Simulation summary

PBEsol+D3(BJ) predicts that Bi2Te3-type indium sesquitelluride has a density of states within about 0.4 eV of the Fermi level of 0.370 states/eV per atom. PBEsol predicts that a neutral vacant Sc site in AuNi2Sc in P4/mmm, #123 (calculated in a cell of 32 atoms) has a density of states within about 0.4 eV of the Fermi level of 0.717 states/eV per atom.